Simulation summary

formula  case  functional  remark  stable charge with the Fermi level at the VBM of 4H-SiC [e]  stable charge with the Fermi level at the CBM of 4H-SiC [e]
interstitial O near the interface of SiO2 on the polar faces of 4H-SiC  0.4 Å into the amorphous SiO2 from interface 2, the C face, (000-1), of 4H-SiC against SiO2, bonded to 1 C + 1 Si at charge +1, bonded to 3 Si at charge -2  TASK  one site in one model; shallow levels aren't counted  0.00  -2